Calculations on Fe interstitial migration in HfO2 (polar orthorhombic, net charge 0, unpaired electrons: 2) with RPA+ on HSE06's orbitals (remark: this method missed its lab check) yield a migration energy along the [0 0 1] direction of 1.55 eV.
Calculations on the Ba4Si2Te5Se3(100) surface [P1] (terminated by Se (out of TeSe) over Ba2SiTe2 and 2 Se, from the bulk band edges) with hybrid DFT (HSE06) yield a VBM depth below vacuum of 5.5 eV.